DFT results

When ThFe4Co intermetallic (space group P-6m2) is calculated with DFT-r2SCAN, the formation energy is -0.03 eV/atom.

When zirconium nitride (Zr8N7) (space group C2/m) is calculated with DFT-r2SCAN, the elongation of the equilibrium shape is 1, the flatness of the equilibrium shape is 1.012, the share of the equilibrium shape on its main form of face is 63 %, the mean surface energy of the equilibrium shape is 1.65 J/m², the formation energy of a 5 nm particle is -1.643 eV per atom and the sphericity of the equilibrium shape is 0.82.

When Ag2Ga2TeS3 (space group C2) is calculated with DFT-r2SCAN, the formation energy is -0.54 eV/atom.

When the (110) surface of Mg17CdAl11 (space group Cm) is calculated with RPBE, the adsorption energy of N by RPBE is -0.60 eV.

We ran DFT-r2SCAN on a (110)-oriented surface of barium gadolinium oxide (Ba2Gd2O5) (space group P4mm) and found that its surface energy is 0.67 J/m2.

When a (001)-oriented surface of praseodymium bismuth titanium oxide (PrBi7Ti6O24) (space group P1) is calculated with DFT-r2SCAN, the surface energy is 0.84 J/m2.

We ran DFT-r2SCAN on LaRh2Sn4 intermetallic (space group Pnma) and found that its volume is 21.8 Å³/atom.

We ran r2SCAN+rVV10 on Zr4CoBi2 (space group I4/mcm) and found that its density is 8.75 g/cm³, its energy above competing phases is 25 meV/atom, its cohesive energy is 5.26 eV/atom and its states at Fermi level is 0.46 per eV per atom.

When the (10-10) surface of AlTi4N3 (space group P63/mmc) is calculated with DFT-r2SCAN, the adsorption energy of H by r2SCAN is -0.82 eV, the adsorption energy of OH by r2SCAN is -1.98 eV and the adsorption energy of H less that of OH by r2SCAN is 1.16 eV.

We ran DFT-HSE06 on Bi6TiO8(PO4)2 (space group C2) and found that its computed band gap is 4.00 eV.

When Cu2MgSiSe3S (space group Pmn21) is calculated with r2SCAN+rVV10, the computed band gap is 1.63 eV.

When Fe5GeB2 (001) (space group I4/mcm) (slab: large) is calculated with RPBE, the adsorption energy of F by RPBE is -0.186 eV.